crystal  symmetry  functional  remark  result
NiY₂Ge₆  Amm2  r2SCAN meta-GGA  -  density 6.49 g/cm³; energy above competing phases 24 meV/atom; cohesive energy 4.56 eV/atom; states at Fermi level 0.22 per eV per atom
lithium cyanide (LiCN)  Pnma  DFT (PBE)  -  bulk modulus 12 GPa
CuHoS₂  Pnma  HSE06 hybrid DFT  4f levels left out  calculated least direct gap 2.68 eV
GdRb₃I₆  R3  DFT (PBE)  -  volume 54.0 Å³ per atom
uranium trioxide (UO₃)  P6/mmm  r2SCAN+U  -  net moment 0.00 μB per atom
YCsI₃  P6₃/mmc  r2SCAN+rVV10  -  density 4.58 g/cm³; energy above competing phases 82 meV/atom; cohesive energy 3.44 eV/atom
Ag₃PdMg₂Gd₂  Pn3̄m  DFT (PBE)  -  shear modulus 13 GPa; Young's modulus 37 GPa
AgCu₄Gd  F4̄3m  r2SCAN meta-GGA  -  density 9.58 g/cm³; energy above competing phases -34 meV/atom; cohesive energy 3.94 eV/atom; states at Fermi level 0.46 per eV per atom